Computed values

An O atom (bonded to 2 In and 1 Ga; 2.85 Å from the defect) at an O vacancy holding one H (charge +1; as H on metal; the missing O was bonded to 2 In and 1 Ga; nearest metals In at 2.0 Å, In at 2.2 Å, Ga at 2.9 Å, Ga at 3.1 Å and Zn at 3.2 Å) in low-density a-InGaZnO4 model with ρ = 5.53 g·cm⁻³ was studied in LAK on r2SCAN geometries (remark: such values missed their lab check; a learned potential made the glass), where its quadrupole coupling C_Q of ¹⁷O equals 4.24 MHz.